Task: estimate the r2SCAN molecular dynamics result for the recoil ejection of SiHCl2 from the surface of Si(100)-(2×1), with one H on each dimer atom, then modified (added HCl: 2.5 per nm²) (kick along the outward normal to the group SiHCl2 as a whole, which has 1 Si-Si bond to the surface and whose Si lies 1.08 Å below the highest atom, 1.18 nm² cell at 0 K, one trajectory after a recoil of 4.356 eV).
Answer: greatest atomic displacement in the substrate at the instant the recoiling SiHCl2 escapes 0.31 angstrom